First-principles data

| Crystal | Symmetry | System | Theory | Remark | net spin moment [Bohr magnetons per atom] |
|---|---|---|---|---|---|
| RbK2FeO3 | C2/m | - | PBE+U | - | 0.0 |
| Pb3Ru2O7 | I4/mmm | - | LAK | doubtful | 0.3 |
| Fe5Co3 | Im-3m | (001) biaxial strain, ε = +0.8% | PBEsol | - | 2.3 |
| Mn | Im-3m | - | LDA | - | 0.3 |
| Mn6OsPtN2 | P4/mmm | - | PBE | doubtful | 1.2 |
| MnFePtNi | Pmmm | +1% biaxial strain in the (001) plane | PBE | - | 1.8 |
| Na2MnO3 | C2/m | - | rSCAN | not the ground state | 0.5 |
| CrVS4 | P-6m2 | ε_biax = +1.5% in the (0001) plane, all other strains zero | r2SCAN+rVV10 | doubtful: the run may have ended in a false, metastable or unconverged electronic or spin state | 0.5 |